First-principles data

Formula & Space group & Theory & Volume [Å³/atom] \\
\hline
monoclinic AlLa2O6Sc & C2/m, monoclinic & SevenNet-l3i5 (machine-learned potential) & 12.3 \\